GGA-PBEsol run on TiFeCoO₅ in Cm finished: net magnetization = 0.00 Bohr magnetons per atom
r²SCAN run on FeCoB2 in P21/m finished: net magnetization = 0.31 Bohr magnetons per atom